First-principles data

- Zr2PS2 (space group R-3m, rhombohedral): r2SCAN+rVV10 optical absorption per unit volume of a small spherical particle in water between 400 and 700 nm 14 μm²/μm³, optical absorption per unit volume of a small spherical particle in water between 700 and 1350 nm 7.1 μm²/μm³
- AlTeI (space group C2/m, monoclinic): r2SCAN+rVV10 electron density-of-states effective mass 1.4 m_e, effective density of states for electrons at T = 300 K 4.1e+19 cm⁻³, spacing of the two lowest CBs 1.01 eV, mh 0.86 m_e, hole DOS mass mdh 1.2 m_e, Nv at 300 K 3.2e+19 cm⁻³
- Cu2InIrO6 (space group C2/c, monoclinic): r2SCAN elastic constant C46 3.6 GPa
- Y3Pt4Ga2 (space group C2/m, monoclinic): r2SCAN optical dielectric constant (real part, 633 nm) -4.7, imaginary part of the dielectric function at 633 nm 12
- Ba8IrAg2 (space group C2/m, monoclinic): r2SCAN+rVV10 total DOS at the Fermi energy calculated with SOC 0.69 per eV per atom
- Cs4AgAu3 (space group Pmm2, orthorhombic): r2SCAN optical absorption per unit volume of a small spherical particle in water between 400 and 700 nm 15 μm²/μm³, optical absorption per unit volume of a small spherical particle in water between 700 and 1350 nm 4.7 μm²/μm³
- Rb2AlBr5 (space group I4mm): r2SCAN+rVV10 mean Bader charge on rubidium atoms 0.87 e, mean Bader charge on aluminum atoms 2.35 e, mean Bader charge on bromine atoms -0.82 e
- SrEuBi4 (space group Amm2): r2SCAN+rVV10 magnetic moment per atom 0.0 μB/atom
- NaPO3 (space group Pnma): r2SCAN shifted to the HSE06 gap direct absorption onset at α = 1 μm⁻¹ 8.02 eV, calculated absorption edge offset above Eg 0.86 eV, direct absorption onset at α = 10 μm⁻¹ 8.95 eV, optical absorption coefficient for vertical transitions at a wavelength of 589 nm 0.00 per μm, limiting efficiency of a 0.5-micrometre-thick solar cell based on the direct absorption spectrum 0.0 %
- SrVO3 (space group P-1): r2SCAN+U elastic constant C24 24.1 GPa, elastic constant C25 6.3 GPa, elastic constant C26 1.2 GPa, elastic constant C34 20.9 GPa, elastic constant C35 -0.3 GPa, elastic constant C36 2.2 GPa
- Ca2PtInO6 (space group P21/c, monoclinic): r2SCAN saturation magnetization 0.085 T, spin polarization at EF -55 %
- IrPt2Ag (space group R-3m, rhombohedral): r2SCAN mean Bader charge on iridium atoms 0.11 e, mean Bader charge on platinum atoms -0.15 e, mean Bader charge on silver atoms 0.18 e
- YSbF8 (space group P21/m): r2SCAN effective mass of electrons 0.95 m_e
- Ag2MgAsSe4 (space group I-4, tetragonal): r2SCAN+rVV10 Ag 4d projected DOS at the Fermi level (states/eV per Ag atom) 0.17, As 4s projected DOS at the Fermi level (states/eV per As atom) 0.67, As 4p projected DOS at the Fermi level (states/eV per As atom) 0.047, Se 4p projected DOS at the Fermi level (states/eV per Se atom) 0.77
- La2AuInSe5 (space group Cmc21, orthorhombic): r2SCAN + spin-orbit coupling hole-band spin splitting 8 meV, VB spin-splitting coefficient α 0.38 eV Å, conduction-band spin splitting Δc 0.00 meV, spin-splitting parameter α of the conduction band 0.12 eV Å
- Ac2O2S (space group P-3m1, trigonal): r2SCAN main component Vzz of the EFG tensor at S 1.10 ×10²¹ V/m², EFG asymmetry parameter η at the S site 0.00, S quadrupolar coupling constant CQ (absolute value) 1.84 MHz, highest S NQR frequency 0.920 MHz
- Sc4Mg5Ni2 (space group P2/m, monoclinic): r2SCAN Sc 3d projected DOS at the Fermi level (states/eV per Sc atom) 1.03, Ni 3d projected DOS at the Fermi level (states/eV per Ni atom) 0.22
- Ni5Sn3 (space group C2/c, monoclinic): r2SCAN ρλ product along the least favorable axis 16.4 ×10⁻¹⁶ Ω m²
- Ag2PtIn (space group P4/mmm, tetragonal): r2SCAN ε2^inter(0.5 eV) 93, ε2^inter(0.75 eV) 35, ε2^inter(1 eV) 16, ε2^inter(1.25 eV) 10, ε2^inter(1.5 eV) 7.7, ε2^inter(2 eV) 8.8
- NiFe(PO4)2 (space group P21/m, monoclinic): HSE06 calculated VBM–CBM gap 1.4 eV
- BaSrAuSi3 (space group Fmmm, orthorhombic): r2SCAN solar absorptance of an opaque sample 58 %, visible light transmittance of a 10 nm film 28 %, spectral extent of optical hyperbolicity 0.00 eV, interband ε2 averaged over 800–2500 nm 15
- Zr6CuZn (space group Pm-3, cubic): r2SCAN L* value 84, CIELAB red-green coordinate a* 2, CIE b* 0.00, C* (CIELAB color) 2
- Eu2FeH6 (space group Fm-3m, cubic): r2SCAN main component Vzz of the EFG tensor at Eu 0.00 ×10²¹ V/m², main component Vzz of the EFG tensor at Fe 0.00 ×10²¹ V/m², main component Vzz of the EFG tensor at H 0.73 ×10²¹ V/m², EFG asymmetry parameter η at the H site 0.00, H quadrupolar coupling constant CQ (absolute value) 0.050 MHz, highest H NQR frequency 0.038 MHz
- Ta2MnRh9 (space group P4/mmm, tetragonal): r2SCAN μ_Mn 3.82 Bohr magnetons